First-principles data

Calculations on a CuAlP₂Se₆ monolayer isostructural with monolayer CuInP₂S₆ (uniform polarization reversal at fixed lattice, starting with the dipole pointing up, s is the path length over all atoms) with r2SCAN+rVV10 (remark: not checked against measurements) yield a ΔE(s = 0.25 Å) of 9.5 meV per 10-atom cell, a ΔE(s = 0.5 Å) of 27.8 meV per 10-atom cell, a ΔE(s = 0.76 Å) of 45.7 meV per 10-atom cell, a ΔE(s = 1.01 Å) of 55.4 meV per 10-atom cell and a ΔE(s = 1.27 Å) of 55.9 meV per 10-atom cell.